Simulation summary

- ZnSiP [C2/m], at 300 K: DFT (r2SCAN) percentage ratio of third-order to harmonic forces under classical thermal sampling 17, four-phonon share of heat-carrying phonon scattering in per cent 21, tunnelling contribution as a percentage of thermal conductivity 1
- Bi$_2$Ca$_2$Sr [P$\bar{3}$m1], at 300 K: r2SCAN+rVV10 percentage ratio of third-order to harmonic forces under classical thermal sampling 20, four-phonon share of heat-carrying phonon scattering in per cent 7, tunnelling contribution as a percentage of thermal conductivity 2
- GaAgSiSe$_4$ [I$\bar{4}$], at 300 K: r2SCAN+rVV10 percentage ratio of third-order to harmonic forces under classical thermal sampling 18, four-phonon share of heat-carrying phonon scattering in per cent 16, tunnelling contribution as a percentage of thermal conductivity 4
- scandium arsenate [Cmcm], at 600 K: DFT (r2SCAN) percentage ratio of third-order to harmonic forces under classical thermal sampling 21, four-phonon share of heat-carrying phonon scattering in per cent 9, tunnelling contribution as a percentage of thermal conductivity 12
- Mg5Ni3O8 [R-3m], at 300 K: r2SCAN+U percentage ratio of third-order to harmonic forces under classical thermal sampling 14, four-phonon share of heat-carrying phonon scattering in per cent 5
- Be3Mn4Ge3O12S [P-43n], at 300 K: r2SCAN+U percentage ratio of third-order to harmonic forces under classical thermal sampling 16, four-phonon share of heat-carrying phonon scattering in per cent 5, tunnelling contribution as a percentage of thermal conductivity 4
- lithium hexafluorosilicate [P321], at 300 K: DFT (r2SCAN) percentage ratio of third-order to harmonic forces under classical thermal sampling 15, four-phonon share of heat-carrying phonon scattering in per cent 16, tunnelling contribution as a percentage of thermal conductivity 21
- MgAlCrS4 [Imma], at 300 K: DFT (r2SCAN) percentage ratio of third-order to harmonic forces under classical thermal sampling 17, four-phonon share of heat-carrying phonon scattering in per cent 4, tunnelling contribution as a percentage of thermal conductivity 2